formula  space group  method  result
C17H15FO3S  P-1  r2SCAN+rVV10 shifted to the HSE06 gap  n (λ = 589 nm, E at 32° to a) 1.68; refractive index at 589 nm for light polarized at 42° to b 1.81; n at 589 nm along the indicatrix axis 24° from the crystallographic c axis 1.97
C14H10O6S  P21/m  r2SCAN+rVV10 shifted to the HSE06 gap  n (λ = 589 nm, E at 15° to a) 1.80; RI at 589 nm (along b) 1.91; n at 589 nm along the indicatrix axis 34° from the crystallographic c axis 1.97
NaGeVSe3  P2_1/m  r2SCAN+rVV10 shifted to the HSE06 gap  n at 589 nm along the indicatrix axis 3° from the crystallographic c axis 3.07; refractive index nearly perpendicular to (100) at a wavelength of 589 nm 3.13; RI at 589 nm (along b) 4.17
K3TbSi3O10H2  Pnma  r2SCAN shifted to the HSE06 gap  n_a(589 nm) 1.60; RI at 589 nm (along b) 1.58; c-axis refractive index at 589 nm 1.59
SmLi3As2  P-3m1  r2SCAN shifted to the HSE06 gap  ordinary-ray index of refraction at a wavelength of 589 nm 4.10; c-axis refractive index at 589 nm 3.34
AuFr2Br7  I4/mmm  r2SCAN+rVV10 shifted to the HSE06 gap  ordinary-ray index of refraction at a wavelength of 589 nm 3.50; c-axis refractive index at 589 nm 3.06
PuCs2O4  I4/mmm  r2SCAN shifted to the HSE06 gap  ordinary-ray index of refraction at a wavelength of 589 nm 2.03; c-axis refractive index at 589 nm 1.99
MgLiSbO4  Imma  r2SCAN shifted to the HSE06 gap  n_a(589 nm) 1.74; RI at 589 nm (along b) 1.80; c-axis refractive index at 589 nm 1.80